Simulation summary

According to vdW-DF-cx, Nb2Hf2C2PN (space group I4/mmm) (remark: doubtful: the cell and its end members may not have kept one structure) has a mixing energy relative to HfNbCN and HfNbCP in the P4/mmm structure of 56.92 meV per atom.